Compound; Symmetry; System; Method; Remark; Result
otherwise clean Si0.5Ge0.5(001)-2×1, strained to the lattice of Si (−2.0%); -; reaction Cl* + H* → HCl(g) (recombinative desorption) at neighbouring atoms of two dimers in one row (Ge-Cl and Ge-H), 2.36 nm² cell; r2SCAN+rVV10; "this method missed its lab check on barriers; one random arrangement of the alloy; the saddle may be that of another motion"; "forward reaction barrier, E_a,fwd 1.39 eV; ΔE‡_rev (adsorbed products) 0.10 eV; overall reaction barrier, maximum energy rise from any state to a subsequent state, including product desorption 1.73 eV"
one Br atom on unsupported monolayer graphene containing a six-atom ring vacancy with substitutional O at its 6 edge sites; -; -; transition-state theory on rev-vdW-DF2 on r2SCAN+rVV10 geometries; "not checked against measurements; the atom probably desorbs more easily than it passes; rough, by a factor of ten or more; no tunnelling"; "log10 of the rate constant in s⁻¹ for crossing the barrier through the sheet from the landing site at 25 °C -12.1; log10 of the rate constant in s⁻¹ for crossing the barrier through the sheet from the landing site at 400 °C 1.1"
baddeleyite-type hafnium oxide; -; Cr incorporated on the Hf sublattice, charge +2, spin 1, about C1 symmetry, nucleus: Hf with 7 O at 2.03 to 2.24 Å, 3.08 Å from the atom with the most spin; HSE06; "hardly checked against measurements for such a metal; a lower, rearranged state exists; the isotropic part lacks core polarization"; "isotropic hyperfine coupling constant of ¹⁷⁷Hf 18.3 MHz; axial hyperfine constant b of hafnium-177 with A∥ = a + 2b 1.08 MHz"
polar orthorhombic (Pca21) HfO2 with Al on 6.25% of the cation sites and Nb on 6.25% of the cation sites; -; stress-free, one quasi-random Hf28Al2Nb2O64 cell; r2SCAN+rVV10; not checked against measurements; one third of the trace of the optical dielectric tensor 4.77
wurtzite ZnO containing 8.33 at.% calcium relative to total cations; -; (0001) film, -1% epitaxial strain, one Zn44Ca4O48 SQS supercell; r2SCAN; the same calculation in r2SCAN+rVV10 missed its lab check; "high-frequency dielectric constant perpendicular to the c axis 4.15; ion-clamped dielectric constant parallel to c 4.24"
4H-silicon carbide; P63mc, No. 186; Ta incorporated on the C sublattice, 4H crystal with 1E20 cm-3 defects of charge +1, Ta sitting off the k-type C lattice site, carrier-phonon scattering omitted; PBEsol (partly with r2SCAN force constants) + T-matrix and Boltzmann transport; "the same calculation in r2SCAN missed its lab check on dopants that give free carriers; the defect's scattering is probably a little low; from a small supercell, whose images affect the defect strongly"; "mean phonon-defect scattering rate τ⁻¹ at a frequency of 2 THz 7.4 ns⁻¹; mean phonon-defect scattering rate τ⁻¹ at a frequency of 3 THz 320 ns⁻¹; mean phonon-defect scattering rate τ⁻¹ at a frequency of 4 THz 390 ns⁻¹; mean phonon-defect scattering rate τ⁻¹ at a frequency of 6 THz 130 ns⁻¹; mean phonon-defect scattering rate τ⁻¹ at a frequency of 8 THz 210 ns⁻¹; mean phonon-defect scattering rate τ⁻¹ at a frequency of 12 THz 170 ns⁻¹"
SiCH2CHCH2 adsorbed on Ni/Si-terminated NiSi(111); -; -; rev-vdW-DF2; "this method missed its lab check; a pose that displaces a surface atom is lower"; ΔE_f (vs. CH4(g), SiH4(g), H2(g)) 1.34 eV
dissociative ionization of gaseous GeH2(NH3) into GeH(NH3) + H⁺ + 2 e⁻ by electron impact; -; -; ωB97M-V//ωB97X-D3(BJ); not checked against measurements; reaction threshold energy from thermochemistry at 0 K 16.46 eV
amorphous InGaZnO4 cooled from the melt at 3 K/ps; -; "In atom (bonded to 6 O; 2.77 Å from the defect) at interstitial H (charge -1; as a hydroxyl; nearest metals Zn at 2.2 Å, In at 2.6 Å, Ga at 2.6 Å, In at 2.7 Å and In at 2.8 Å)"; LAK on r2SCAN geometries; "such values missed their lab check, which had only other elements; a learned potential made the glass; metals trap two of the electrons, and in HSE06 such forms are almost never as stable as charge +1; includes a lasting rearrangement of the glass"; ¹¹⁵In nuclear quadrupole coupling constant (C_Q) -137 MHz
the aqueous oxidation of the Si-H bond of SiH(SiH3)2-H (a cluster model of silicon) by HOCl; -; 3 further explicit waters, etchant at 1 mol/L, one-step oxidation; r2SCAN-D4/SMD//B3LYP-D4; "this method missed its lab check; the change with temperature is unreliable; B3LYP-D4 and ωB97M-V disagree, so the saddle may be misplaced"; log10(k_Eyring/s⁻¹) per bond at 80 °C with 1 mol/L etchant -1.1
pseudomorphic Al on Ru(0001); -; 2 monolayers; r2SCAN+rVV10; -; "work function 3.89 eV; d_min between first-ML atoms and substrate Ru 2.59 Å; average Bader charge of the first-layer atoms 1.19 e; magnitude of the Hirshfeld spin population N↑ − N↓ per atom in the top layer 0.00 μB"
hexagonal CuBa; P63/mmc, No. 194; relaxed using the r2SCAN functional; r2SCAN + SOC + Boltzmann transport with a constant mean free path; "the same calculation in r2SCAN missed its lab check; without dispersion, so weakly bound layers or chains may lie too far apart; a component's sign depends on the scattering that is assumed"; "ordinary R_H (B ∥ a, B → 0, 295 K) -6.12 ×10⁻¹⁰ m³/C; low-field ordinary R_H (295 K, H ∥ c) -4.97 ×10⁻¹⁰ m³/C; direction-averaged ordinary low-field Hall coefficient R_H at 295 K (negative for electrons) -5.74 ×10⁻¹⁰ m³/C"